Simulation summary

single gas-phase pair of neutral Cd and Os atoms, ΔE = E_pair − ΣE_atom, lowest electronic state identified | scalar-relativistic CCSD(T) (remark: not checked against measurements; lacks spin-orbit coupling, which matters here) | interaction potential at an internuclear distance of 1.1 Å 177.0 eV | interaction potential at an internuclear distance of 1.2 Å 115.7 eV | interaction potential at an internuclear distance of 1.3 Å 76.24 eV | interaction potential at an internuclear distance of 1.4 Å 50.73 eV | interaction potential at an internuclear distance of 1.5 Å 33.74 eV | interaction potential at an internuclear distance of 1.6 Å 22.68 eV
the gas-phase dissociative ionization e⁻ + GeH2(OMe)2 → GeH2(OMe)⁺ + OCH3 + 2 e⁻ | B2GP-PLYP-D3(BJ)//ωB97X-D3(BJ) (remark: not checked against measurements) | Eth (thermochemical, 0 K) 11.13 eV
hydrogen-passivated Si(110) surface with one H per outermost Si atom, reacted F2 (split into 2 × F (on Si)), surface coverage 0.80 nm⁻² | r2SCAN on r2SCAN+rVV10 geometries (remark: other products may be lower) | adsorbate-induced vacuum level shift relative to the adsorbate-free surface 0.38 eV
gas-phase dissociation V(NMe2)3⁻ → V(NMe2)2 + NMe2⁻ | ωB97M-V//ωB97X-D3(BJ) (remark: not checked against measurements) | energy of dissociation at 0 K 3.22 eV
amorphous hydrogenated silicon carbonitride (a-SiCN:H) containing 39 at.% hydrogen (Si36N22C28H54 model), reaction Si-C + H2 → Si-H + H-C of one molecule with one Si-C bond, scission of one typical 1.89 Å bond, first shell of attacked Si: 1 N + 3 C, of departing C: 4 Si, Si–C–Si angles involving this bond 89°, 104° and 132° | r2SCAN+rVV10 (remark: barely checked against measurements; the glass is a bond-switching model; probably about 0.2 eV too low, to judge by coupled cluster on molecules) | saddle-point energy (isolated molecule + pristine glass taken as zero) 3.23 eV | activation energy relative to the molecule's lowest-energy state next to the bond 3.13 eV
slab model of the monoclinic ZrO2 (001) surface (P21/c, free-standing, 6 cation layers), Cl substituted for O at 2 Cl per O, 1 O replaced per 27 Å² on each face | r2SCAN+rVV10 (remark: not checked against measurements) | E_surf (mean of both faces, relative to the crystal and free HCl and H2O at 0 K) 0.67 J/m2 | E_rel w.r.t. bulk monoclinic P21/c, HCl(g) and H2O(g) at 0 K 185.6 meV per cation | substitution energy per O replaced with 2 Cl, relative to the clean slab, with HCl as reactant and H2O as by-product (negative if exothermic) -1.945 eV | size of the vacuum-level shift from one face to the other 0.00 eV | ΔIP vs. bare film (bulk VBM reference, mean of both surfaces) 0.78 eV
amorphous Si2N2O with 1.7 NH2, 3.4 OH and 3.4 NH per nm², etch step (*N)(*O)2Si(NH2) + HF(g) + H2O(g) → (*N)(*O)2SiF + H2O(g) + NH3(g) (HF replacing NH2, with H2O as the proton's relay), at the Si that starts bonded to O at 1.63, O at 1.64, N at 1.71 and N at 1.72 Å, whose 1.71 Å bond breaks, 1.18 nm² cell | transition-state theory on RPBE//r2SCAN+rVV10 (remark: r2SCAN+rVV10 missed its lab check on barriers; its edge-sharing tetrahedra may be unusually reactive; one patch of a glass that a learned potential made; one site of one small amorphous model; the products lie above the transition state; the surface is metastable, as it has a lower form) | base-10 logarithm of the first-order rate constant in s⁻¹ for reaction of the adsorbed reactant at 25 °C -0.3 | base-10 logarithm of the first-order rate constant in s⁻¹ for reaction of the adsorbed reactant at 250 °C 5.0 | base-10 logarithm of the first-order rate constant in s⁻¹ for reaction of the adsorbed reactant at 600 °C 7.7
CuAl (space group C2/m), Ti on Cu's site, the 4i Cu site whose nearest neighbor is Al at 2.49 Å, cell with β = 125° | RPBE + defect scattering theory (remark: not checked against measurements) | isotropic average of the dilute-limit defect resistivity per at.% 38.3 μΩ cm per at.%
amorphous InGaZnO4 generated with a cooling rate of 270 K/ps, In atom (bonded to 4 O; to 5 O without the defect; 2.53 Å from the defect) at an O vacancy (charge +2; the missing O was bonded to 2 In and 2 Zn; nearest metals Zn at 1.6 Å, Zn at 1.9 Å, In at 2.5 Å, In at 2.6 Å and Ga at 3.0 Å) | LAK on r2SCAN geometries (remark: such values missed their lab check, which had only other elements; a learned potential made the glass; includes a lasting rearrangement of the glass) | ¹¹⁵In nuclear quadrupole coupling constant (C_Q) 233 MHz
HfO2 (Pca2₁) doped with Ce at 6.25% of the cation sublattice, one Hf30Ce2O64 quasi-random supercell as a single-domain (111) film, equibiaxial strain of +1%, Voigt axes set with 1 on the long axis and 3 on the polarization vector counted from the fluorite structure | r2SCAN+rVV10 (remark: not checked against measurements) | stiffness coefficient C11 360 GPa | stiffness coefficient C22 399 GPa | stiffness coefficient C33 390 GPa | stiffness coefficient C23 129 GPa | stiffness coefficient C13 105 GPa | stiffness coefficient C12 138 GPa
bare molybdenum(110), reaction C2H5S* → C2H5* + S* at a full inhibitor layer of ethanethiol (bound by EtSH → C2H5S* + ½ H2; 5.9 per nm²), 1.54 nm² of surface per supercell | transition-state theory on rev-vdW-DF2//r2SCAN+rVV10 (remark: r2SCAN+rVV10 missed its lab check on layers' densities and losses; the products may lie far above their lowest places) | log10(k_rev/s⁻¹) at 250 °C 9.4
wurtzite GaN alloyed with Sc at 33.3% of the cation sites, (0001) layer biaxially strained by +2%, one quasi-random Ga32Sc16N48 structure, one polar domain | DFT-r2SCAN (remark: not checked against measurements) | piezoelectric stress coefficient e33 2.34 C/m² | piezoelectric stress coefficient e31 -0.41 C/m² | piezoelectric stress coefficient e15 -0.12 C/m² | effective piezoelectric stress coefficient e31,f of a clamped film -1.80 C/m²
amorphous HfO2 surface with an OH density of 6.7 nm⁻², reaction O-H* + Ru(EtCp)2 → O-Ru(EtCp)* + EtCpH (Ru(EtCp)2 = bis(ethylcyclopentadienyl)ruthenium) at a full inhibitor layer of ethanol (bound by EtOH + OH* → C2H5O* + H2O; 5.9 per nm²), less one molecule per cell,, surface cell area 1.19 nm², p = 10 Pa | transition-state theory on rev-vdW-DF2//r2SCAN+rVV10 (remark: not checked against measurements; one patch of a glass that a learned potential made; with estimated vibrations) | Arrhenius activation energy of the gaseous product's desorption step, 250 °C 0.60 eV | log10[k_des(product) (s⁻¹)] at 250 °C 13.0
gaseous H2CS, name: thioformaldehyde | ωB97M-V without VV10//ωB97X-D3(BJ) | electric dipole moment 1.69 D
a free-standing (10-10) film of 6 cation layers cut from wurtzite (P63mc) GaN, 2×1 cell, with 2 H2O taken up on each face per 33 Å² cell | r2SCAN+rVV10 (remark: not checked against measurements) | energy above the bulk hexagonal wurtzite phase (P63mc) plus free H2O at 0 K -73.2 meV per cation
the aqueous cleavage of the Si-N bond of SiH2(NH2)-NHSiH3 (a cluster model of hydrogen-rich nitride or polysilazane) by HF with H3O⁺, 3 further explicit waters, etchant at 1 mol/L, its parts already together, associative path | B3LYP-D4/C-PCM (remark: this method missed its lab check; probably overstates the barrier, as another protonated group would leave first; ωB97M-V's Si-N barriers are far below those from measured etch rates) | Gibbs free energy increase at 25 °C between the two points that define the ωB97M-V barrier 31.4 kJ/mol
gas-phase reaction SbCl2(OH) → SbCl2 + OH | PBE0-D3(BJ) (remark: not checked against measurements) | enthalpy of bond dissociation at 298 K 344.0 kJ/mol | ΔS_rxn at 298 K and 1 bar 149 J/(mol K)
amorphous Ta36Si14N50 with one Ta atom replaced by Si, site-averaged | DFT-r2SCAN (remark: a learned potential made the glass) | Bader charge of Si 2.38 e | volume enclosed by the zero-flux surfaces around Si 5.8 Å³ | magnetic moment of Si 0.0 Bohr magnetons | nearest-neighbor distance of Si 1.85 Å
lattice diffusion of Cu in Cu | RPBE+D4 (remark: the same calculation in r2SCAN missed its lab check) | migration barrier of the Cu vacancy 0.82 eV | migration barrier of the Cu self-interstitial 0.16 eV
the gas-phase reaction As(OiPr)3 → As(OiPr)2 + OiPr | a collision-limit estimate on ωB97M-V//PBE0-D3(BJ) (remark: not checked against measurements) | upper-bound log10 k(p→∞) at 200 °C, with k in s⁻¹ -16.1 | upper-bound log10 k(p→∞) at 300 °C, with k in s⁻¹ -9.7 | upper-bound log10 k(p→∞) at 400 °C, with k in s⁻¹ -5.3
H2* dissociation to 2 H* on CO/Rh(111) at a coverage of 9.9 CO/nm², slab area 1.01 × 10⁻¹⁴ cm² per cell | harmonic transition-state theory on RPBE//rev-vdW-DF2 | 300 °C reverse rate constant per site at unit coverages, log10(k/s⁻¹) 7.0 | log10 of the reactive sticking probability at 300 °C, assuming no blocking by the layer -5.5
θ-CuAl2 (101)[010] STGB with interstitial N, solute coverage of 1.08 nm⁻² | DFT-r2SCAN (remark: a lower structure of the clean boundary exists) | minimum N–Al separation 1.88 Å | solute-induced expansion normal to the boundary (relative to the clean boundary) 0.00 Å
solid Ni(C12H28NP2SeTe)2 (C12H28NP2SeTe has SMILES CC(C)P(=[Se])(N=P([Te-])(C(C)C)C(C)C)C(C)C), molecular crystal, space group P-1, 1 formula unit per primitive cell | rev-vdW-DF2 (remark: this method missed its lab check on differences between like compounds; melting and decomposition are ignored; this method overstates metal-organics' vapor pressures, on average over tenfold; a very soft mode may overstate the entropy and pressure; this functional's sublimation energies depend on the pseudopotentials) | log10 vapour pressure (Pa) at 25 °C -18.0 | log10 vapour pressure (Pa) at 300 °C 0.4 | log10 vapour pressure (Pa) at 350 °C 2.0 | log10 vapour pressure (Pa) at 400 °C 3.3 | T_subl at p_sat = 1 Torr 628 K
the aqueous equilibrium CH2O2 ⇌ CHO2⁻ + H⁺, ligand, in any protonation state: formate | ωB97M-V/C-PCM//B3LYP-D4 with no outer waters and a literature proton hydration energy (remark: the same calculation in ωB97M-V/SMD missed its lab check) | acid ionization constant (pK_a) at 25 °C 6.8
CuAu-I ordered InGaAs2 (space group P-4m2), Li migration by the interstitial mechanism, an ordered alloy, path: the lowest for long-range travel within one plane, charge +1 | DFT-PBEsol (remark: not checked against measurements) | migration barrier 0.48 eV
CH3F on the Si-terminated C49-TiSi2(021) surface (a < c < b) | detailed balance with unit sticking on r2SCAN+rVV10//rev-vdW-DF2 (remark: the same calculation in rev-vdW-DF2 missed its lab check on binding energies) | log10(k_des/s⁻¹) at 200 °C 12.2 | log10(k_des/s⁻¹) at 300 °C 12.4 | log10(k_des/s⁻¹) at 400 °C 12.5
single gas-phase pair of neutral Nb and Sb atoms, b = 0 trajectory on the lowest electronic state found, as a function of relative translational energy | scalar-relativistic CCSD(T) (remark: not checked against measurements) | distance of closest approach r0 at E = 1000 eV 0.704 Å | distance of closest approach r0 at E = 3000 eV 0.501 Å
a-InZnO (In:Zn = 1:3), O atom (neighbours Zn at 1.93 Å (which has 4 O), Zn at 1.98 Å (4 O), Zn at 2.00 Å (5 O), Zn at 2.18 Å (5 O)), quenched, defect-free, sample ID 2, 1 eV broadening applied, energy calibrant: measured ZnO peak | LAK with a full core hole on r2SCAN geometries (remark: not checked against measurements; a learned potential made the glass) | σ_peak (O K-edge absorption, 1st of 2 peaks) 0.88 Mb | σ_abs at O K-edge peak 2 of 2 0.93 Mb
clean (0001) surface of ruthenium, Si atom (in Cl2Si; bonded to 2 Cl, and to 3 Ru of the surface) of reacted Si2Cl6 (split into ClSi (on Ru), 3 × Cl (on Ru) and Cl2Si (on Ru)), surface coverage 0.99 nm⁻² | RPBE ΔSCF on r2SCAN+rVV10 geometries (remark: not checked against measurements; other products may be lower) | Si 2p3/2 binding energy shift with respect to Si bound to 3 Cl and another Si in gaseous Si2Cl6 (adsorbate-free surface's work function added) -3.50 eV
single gas-phase pair of neutral Ar and Hg atoms, ΔE = E_pair − ΣE_atom, lowest electronic state identified | scalar-relativistic Hartree-Fock (remark: not checked against measurements) | interaction potential at an internuclear distance of 2.2 Å 2.983 eV | interaction potential at an internuclear distance of 2.4 Å 1.731 eV | interaction potential at an internuclear distance of 2.6 Å 1.019 eV | interaction potential at an internuclear distance of 2.8 Å 0.604 eV | interaction potential at an internuclear distance of 3 Å 0.359 eV | interaction potential at an internuclear distance of 3.25 Å 0.187 eV
BCl3 on the fully Si–OH terminated 4H-SiC(0001) surface, intact molecule, surface coverage 1.02 nm^-2 | rev-vdW-DF2//r2SCAN+rVV10 (remark: not checked against measurements; an idealized termination) | energy of adsorption, negative when adsorption is favorable -0.31 eV
H adatom on freestanding monolayer 1T-HfSe2 | DFT-HSE06 (remark: the same atoms are lower as another defect; such values missed their lab check) | E(−/+) - E_VBM 1.09 eV | E_CBM - E(−/+) 0.28 eV | (+1/-1) charge transition level relative to the vacuum level -5.05 eV